Crystal & Symmetry & Case & Theory & Remark & Defect formation energy [eV] \\
\hline
NiRuTa$_{2}$Si$_{2}$ & #160 & neutral Si interstitial (Si$_{i}$), 24-atom supercell, referenced to the pure elements & DFT-LDA & doubtful: it includes the strain energy of another functional's geometry & 1.03 \\
AlIrFeNb & #216 & neutral Ir vacancy defect (Vac$_{Ir}$), 32-atom supercell, referenced to the pure elements & GGA-PBEsol & - & 1.74 \\
Cu$_{3}$Pd$_{4}$As & #139 & neutral Pd-on-Cu antisite (Pd$_{Cu}$) (next to 1 As, 5 Cu and 8 Pd), 32-atom supercell, referenced to the pure elements & r²SCAN+D3(BJ)-ATM & - & 0.09 \\
Pb$_{2}$ScBa$_{3}$O$_{9}$ & #164 & neutral Pb vacancy defect (Vac$_{Pb}$), 30-atom supercell, referenced to the pure elements & SevenNet-0 (machine-learned potential) & doubtful: the cell, or its vacuum, may be too small for this result & 7.77 \\
Hf2Se3Te & P3m1 & neutral Te-on-Se antisite (site 6 of 6), 36-atom cell, from the pure elements & MACE-MPA-0 (machine-learned potential) & doubtful: it includes the strain energy of another functional's geometry & 0.92 \\
Ni$_{4}$Ti$_{3}$Ge$_{2}$Si$_{2}$ & #12 & neutral Si vacancy defect (Vac$_{Si}$), 33-atom supercell, referenced to the pure elements & optB88-vdW & doubtful: it includes the strain energy of another functional's geometry & 2.74 \\
FeSb2O6 & P42/mnm & neutral Fe vacancy, 36-atom cell, from the pure elements & r²SCAN+rVV10 & doubtful: it includes the strain energy of another functional's geometry & 2.87 \\
Ga$_{7}$InP$_{5}$As$_{3}$ & #6 & neutral Ga vacancy defect (Vac$_{Ga}$) (site 6 of 7), 32-atom supercell, referenced to the pure elements & GGA-PBEsol & - & 4.01 \\
AlSb & P42/mnm & neutral Al vacancy, 32-atom cell, Al-rich & r²SCAN+D4 & doubtful & 2.85 \\
chalcopyrite Ga$_{0.5}$Al$_{0.5}$As & - & neutral Ga-on-Al antisite (Ga$_{Al}$), 40-atom supercell, referenced to the pure elements & rMS-RPBEl & doubtful: it includes the strain energy of another functional's geometry & 0.36 \\
CuPtMg$_{4}$ & #97 & neutral Pt-on-Cu antisite (Pt$_{Cu}$), 48-atom supercell, referenced to the pure elements & r²SCAN+SOC & doubtful: it includes the strain energy of another functional's geometry & -1.75 \\
CuCaAs & #157 & neutral Ca vacancy defect (Vac$_{Ca}$), 27-atom supercell, referenced to the pure elements & HSE & doubtful: it includes the strain energy of another functional's geometry & 3.88 \\
BiScSe & #129 & neutral H in an interstitial position (H$_{i}$), 24-atom supercell, referenced to the pure elements & AM05 & doubtful: it includes the strain energy of another functional's geometry & 0.29 \\
InRhRuTi & #216 & neutral Ti-on-In antisite (Ti$_{In}$), 32-atom supercell, referenced to the pure elements & HSE & doubtful: it includes the strain energy of another functional's geometry & -0.69 \\
Rh$_{5}$AgSe$_{8}$ & #119 & neutral Rh vacancy defect (Vac$_{Rh}$) (4-fold site), 28-atom supercell, referenced to the pure elements & GGA-PBEsol & - & 0.53 \\
beta-Si$_{3}$N$_{4}$ & - & neutral Si interstitial (Si$_{i}$), nitrogen-rich, 28 atoms/cell & GGA-PBEsol & - & 8.87 \\